First-principles data

Within r²SCAN+D3(BJ), Hg2Te2Se3S (Cm, monoclinic) (remark: doubtful: the cell and its end members may not have kept one structure) is found to have an energy of mixing from HgTeSe2 and HgTeS2 in the C2/m structure of 3.953 meV/atom.
HgTeSeS (C2/m, monoclinic) was studied in LDA (remark: doubtful: it includes the strain energy of another functional's geometry), where its energy of mixing from HgTeSe2 and HgTeS2 in the C2/m structure equals 4.512 meV/atom.